DFT results

DFT (PBEsol) predicts that a neutral Fe vacancy (V_Fe) (12-fold site) in zirconium iron phosphide (ZrFe₆P₄) [P6̄m2, #187] (33-atom cell, from the pure elements) has an E_f of 1.50 eV.
HSE06 hybrid DFT gives neutral Ni on the Ti site (Ni_Ti) in TiNi₂Al intermetallic [P6₃/mmc, #194] (32-atom cell, from the pure elements) (remark: doubtful: it includes the strain energy of another functional's geometry) an E_f of 2.21 eV.
r2SCAN+SOC predicts that the neutral La self-interstitial (Laᵢ) in lanthanum tungsten nitride (La₃W₂N₆) [I4/mmm, #139] (33-atom cell, from the pure elements) (remark: doubtful: it includes the strain energy of another functional's geometry) has an E_f of 4.24 eV.
r2SCAN-L gives a neutral Co-on-Al antisite (11-fold site) in TiCoAl5 [P4/mmm] (28-atom cell, from the pure elements) (remark: doubtful: it includes the strain energy of another functional's geometry) an E_f of 0.66 eV.
BLYP predicts that neutral Ta on the vanadium site (Ta_V) in TaVAl intermetallic [Imma, #74] (36-atom cell, from the pure elements) (remark: doubtful: it includes the strain energy of another functional's geometry) has an E_f of 0.66 eV.
r2SCAN meta-GGA gives a neutral Al vacancy (V_Al) (6-fold site) in In₆Al₇ intermetallic [R3̄m, #166] (26-atom cell, Al-rich) (remark: doubtful) an E_f of 0.46 eV.
MACE-MPA-0+D3(BJ) (machine-learned potential) predicts that a neutral La vacancy (V_La) in LaAsS [Pnma, #62] (48-atom cell, from the pure elements) has an E_f of 6.67 eV.
r2SCAN+rVV10 gives neutral Pt on the Co site (Pt_Co) (next to 2 Co, 6 Ni and 4 Pt) in Co₃Pt₂Ni₃ intermetallic [P4̄m2, #115] (32-atom cell, from the pure elements) (remark: doubtful: it includes the strain energy of another functional's geometry) an E_f of 0.12 eV.
r2SCAN meta-GGA gives a neutral La vacancy (V_La) (8-fold site) in lanthanum cobalt germanide (La₂CoGe₂) [C2/m, #12] (30-atom cell, from the pure elements) an E_f of 3.15 eV.
DFT (PBEsol) gives neutral Ti on the Co site (Ti_Co) (site 4 of 4) in TiTa₂NbCo₈ intermetallic [Pmm2, #25] (24-atom cell, from the pure elements) an E_f of -0.06 eV.
DFT (PBEsol) predicts that neutral Co on the Pd site (Co_Pd) (next to 4 Co, 2 Ni and 6 Pd) in Co₅Pd₄Ni₃ intermetallic [Cm, #8] (36-atom cell, from the pure elements) has an E_f of -0.12 eV.
DFT (PBEsol) predicts that a neutral Ru vacancy (Vac_Ru) (site 2 of 3) in V₂Mn₃Ru₃ intermetallic [R3m, #160] (32-atom cell, from the pure elements) (remark: doubtful) has an E_f of 2.15 eV.